Simulation summary

SiGe:Bi (F-43m, [Bi] = 1.5×10²¹ cm⁻³, 6.25% of the Ge sublattice) (ordered alloy, periodic dopants in charge state q = 0, undoped lattice parameters from r2SCAN, w/o SOC) was studied in HSE06 on r2SCAN geometries (remark: not checked against measurements), where its shift on doping of the lowest level into which the conduction band edge splits equals -0.200 eV, its spectral weight of the lowest level into which the conduction band edge splits equals 87 %, its shift on doping of the second-lowest level into which the conduction band edge splits equals 0.355 eV and its spectral weight of the second-lowest level into which the conduction band edge splits equals 10 %.

heavily phosphorus-doped 3C-SiC (F-43m, doping concentration 1.5×10²¹ cm⁻³, 3.12% C-site substitution) (periodic charge-neutral doping, pristine r2SCAN lattice constants, SOC not included) was studied in r²SCAN (remark: not checked against measurements), where its shift on doping of the lowest level into which the conduction band edge splits equals -0.296 eV, its spectral weight of the lowest level into which the conduction band edge splits equals 33 %, its shift on doping of the second-lowest level into which the conduction band edge splits equals -0.018 eV and its spectral weight of the second-lowest level into which the conduction band edge splits equals 66 %.

SiC (polytype 4H, P63mc) with 7.6×10²⁰ cm⁻³ of N impurities at 1.56% occupancy of the Si sublattice (charge-neutral periodic doping, quasicubic site bonded to 4 carbon atoms, cell fixed to the undoped r2SCAN lattice, dopant site symmetry m, no spin-orbit interaction) was studied in LAK on r2SCAN geometries (remark: not checked against measurements; another form is close in energy, and other methods may prefer it), where its shift on doping of the lowest level into which the conduction band edge splits (majority spin) equals -0.134 eV, its spectral weight of the lowest level into which the conduction band edge splits (majority spin) equals 20 %, its shift on doping of the second-lowest level into which the conduction band edge splits (majority spin) equals 0.038 eV, its spectral weight of the second-lowest level into which the conduction band edge splits (majority spin) equals 64 %, its shift on doping of the third-lowest level into which the conduction band edge splits (majority spin) equals 0.124 eV and its spectral weight of the third-lowest level into which the conduction band edge splits (majority spin) equals 9 %.

Within r²SCAN, SiC (polytype 4H, P63mc) with 7.6×10²⁰ cm⁻³ of Ge impurities at 1.56% occupancy of the C sublattice (neutral dopant in a periodic supercell, quasi-cubic site with 4 Si neighbors, undoped r2SCAN lattice parameters, 3m site symmetry, without SOC) (remark: not checked against measurements; another form is close in energy, and other methods may prefer it) is found to have a shift on doping of the lowest level into which the conduction band edge splits of -0.021 eV, a spectral weight of the lowest level into which the conduction band edge splits of 81 %, a shift on doping of the second-lowest level into which the conduction band edge splits of 0.087 eV, a spectral weight of the second-lowest level into which the conduction band edge splits of 10 %, a shift on doping of the third-lowest level into which the conduction band edge splits of 0.200 eV and a spectral weight of the third-lowest level into which the conduction band edge splits of 8 %.

Within LAK on r2SCAN geometries, c-Ge (Fd-3m) at a substitutional In doping level of 2.0×10²⁰ cm⁻³ (atomic fraction 0.463%) (neutral dopants on a regular lattice, r2SCAN cell of the dopant-free crystal, SOC off, L valley used for the CBM) (remark: not checked against measurements) is found to have a shift on doping of the lowest level into which the conduction band edge splits of 0.011 eV, a spectral weight of the lowest level into which the conduction band edge splits of 75 %, a shift on doping of the second-lowest level into which the conduction band edge splits of 0.054 eV and a spectral weight of the second-lowest level into which the conduction band edge splits of 24 %.

Within HSE06 on r2SCAN geometries, Tl-doped Ge (Fd-3m, 3.12 at.% substitutional Tl, 1.4×10²¹ cm⁻³) (neutral dopants on a regular lattice, r2SCAN cell of the dopant-free crystal, SOC off, L valley used for the CBM) (remark: not checked against measurements) is found to have a shift on doping of the lowest level into which the conduction band edge splits of 0.035 eV, a spectral weight of the lowest level into which the conduction band edge splits of 72 %, a shift on doping of the second-lowest level into which the conduction band edge splits of 0.270 eV and a spectral weight of the second-lowest level into which the conduction band edge splits of 21 %.

Within LAK on r2SCAN geometries, 3C-SiC (F-43m) with Sn on 1.56% of the C sites (7.6×10²⁰ cm⁻³) (periodic array of neutral dopants, at the undoped r2SCAN lattice, no spin-orbit coupling) (remark: not checked against measurements) is found to have a shift on doping of the lowest level into which the conduction band edge splits of -0.220 eV, a spectral weight of the lowest level into which the conduction band edge splits of 32 %, a shift on doping of the second-lowest level into which the conduction band edge splits of 0.047 eV and a spectral weight of the second-lowest level into which the conduction band edge splits of 66 %.

Within HSE06 on r2SCAN geometries, ZnO (space group P6_3mc) doped with 8.8×10²⁰ cm⁻³ of Ta replacing 2.08% of the Zn atoms (periodically repeated neutral impurity with 3m point symmetry, at the pure host's r2SCAN lattice constants, SOC not included) (remark: not checked against measurements; its carriers are neither clearly free nor bound; the conduction band edge is ill-defined) is found to have a shift on doping of the lowest level into which the conduction band edge splits of -0.996 eV, a spectral weight of the lowest level into which the conduction band edge splits of 38 %, a shift on doping of the second-lowest level into which the conduction band edge splits of 0.524 eV and a spectral weight of the second-lowest level into which the conduction band edge splits of 57 %.

InGaZnO4 (R3m) with Sb on 25% of the Ga sites (3.1×10²¹ cm⁻³) (crystal with Ga and Zn in separate layers, periodic array of neutral dopants, at the undoped r2SCAN lattice, no spin-orbit coupling) was studied in HSE06 on r2SCAN geometries (remark: not checked against measurements; the conduction band edge is ill-defined), where its shift on doping of the lowest level into which the conduction band edge splits equals -1.868 eV, its spectral weight of the lowest level into which the conduction band edge splits equals 56 %, its shift on doping of the second-lowest level into which the conduction band edge splits equals 1.154 eV and its spectral weight of the second-lowest level into which the conduction band edge splits equals 41 %.

Within LAK on r2SCAN geometries, InGaZnO₄ (space group R3m) doped with 3.1×10²¹ cm⁻³ Sn on 25% of the Zn sites (Ga and Zn ordered into separate layers, periodic impurities in the neutral charge state, lattice vectors from r2SCAN before doping, SOC off) (remark: not checked against measurements; the conduction band edge is ill-defined) is found to have a shift on doping of the lowest level into which the conduction band edge splits of -0.743 eV, a spectral weight of the lowest level into which the conduction band edge splits of 80 %, a shift on doping of the second-lowest level into which the conduction band edge splits of 1.717 eV and a spectral weight of the second-lowest level into which the conduction band edge splits of 19 %.

Within r²SCAN, heavily indium-doped 3C-SiC (F-43m, doping concentration 1.5×10²¹ cm⁻³, 3.12% C-site substitution) (periodic charge-neutral doping, pristine r2SCAN lattice constants, SOC not included) (remark: not checked against measurements) is found to have a shift on doping of the lowest level into which the conduction band edge splits (minority spin) of -0.241 eV, a spectral weight of the lowest level into which the conduction band edge splits (minority spin) of 29 %, a shift on doping of the second-lowest level into which the conduction band edge splits (minority spin) of 0.185 eV and a spectral weight of the second-lowest level into which the conduction band edge splits (minority spin) of 64 %.

Within TASK on r2SCAN geometries, β-Ga2O3 (C2/m) with Ta on 8.33% of the Ga sites (3.2×10²¹ cm⁻³) (periodic array of neutral dopants, site beside 6 O, at the undoped r2SCAN lattice, no spin-orbit coupling) (remark: not checked against measurements; dopant states pin the Fermi level, so the carrier count is an estimate) is found to have a shift on doping of the lowest level into which the conduction band edge splits (majority spin) of -0.127 eV, a spectral weight of the lowest level into which the conduction band edge splits (majority spin) of 60 %, a shift on doping of the second-lowest level into which the conduction band edge splits (majority spin) of 0.292 eV and a spectral weight of the second-lowest level into which the conduction band edge splits (majority spin) of 36 %.

GaAs (F-43m) with C on 1.56% of the As sites (3.4×10²⁰ cm⁻³) (periodic array of neutral dopants, at the undoped r2SCAN lattice, no spin-orbit coupling) was studied in LAK on r2SCAN geometries (remark: not checked against measurements), where its shift on doping of the lowest level into which the conduction band edge splits equals -0.088 eV, its spectral weight of the lowest level into which the conduction band edge splits equals 85 %, its shift on doping of the second-lowest level into which the conduction band edge splits equals 0.226 eV and its spectral weight of the second-lowest level into which the conduction band edge splits equals 11 %.

Within LAK on r2SCAN geometries, 4H-SiC (space group P6₃mc) in which N replaces 6.25% of the Si atoms (3.0×10²¹ cm⁻³) (charge-neutral periodic doping, quasicubic site bonded to 4 carbon atoms, cell fixed to the undoped r2SCAN lattice, dopant site symmetry m, no spin-orbit interaction) (remark: not checked against measurements; another form is close in energy, and other methods may prefer it) is found to have a shift on doping of the lowest level into which the conduction band edge splits (minority spin) of -0.013 eV, a spectral weight of the lowest level into which the conduction band edge splits (minority spin) of 27 %, a shift on doping of the second-lowest level into which the conduction band edge splits (minority spin) of 0.119 eV, a spectral weight of the second-lowest level into which the conduction band edge splits (minority spin) of 23 %, a shift on doping of the third-lowest level into which the conduction band edge splits (minority spin) of 0.244 eV and a spectral weight of the third-lowest level into which the conduction band edge splits (minority spin) of 28 %.

heavily germanium-doped 3C-SiC (F-43m, doping concentration 1.5×10²¹ cm⁻³, 3.12% C-site substitution) (periodic charge-neutral doping, pristine r2SCAN lattice constants, SOC not included) was studied in TASK on r2SCAN geometries (remark: not checked against measurements), where its shift on doping of the lowest level into which the conduction band edge splits equals -0.233 eV, its spectral weight of the lowest level into which the conduction band edge splits equals 32 %, its shift on doping of the second-lowest level into which the conduction band edge splits equals 0.078 eV and its spectral weight of the second-lowest level into which the conduction band edge splits equals 66 %.

Within TASK on r2SCAN geometries, SiC (polytype 4H, P63mc) with 7.6×10²⁰ cm⁻³ of B impurities at 1.56% occupancy of the C sublattice (neutral dopant in a periodic supercell, quasi-cubic site with 4 Si neighbors, undoped r2SCAN lattice parameters, 3m site symmetry, without SOC) (remark: not checked against measurements; another form is close in energy, and other methods may prefer it; its carriers are neither clearly free nor bound) is found to have a shift on doping of the lowest level into which the conduction band edge splits (minority spin) of 0.022 eV, a spectral weight of the lowest level into which the conduction band edge splits (minority spin) of 65 %, a shift on doping of the second-lowest level into which the conduction band edge splits (minority spin) of 0.095 eV and a spectral weight of the second-lowest level into which the conduction band edge splits (minority spin) of 32 %.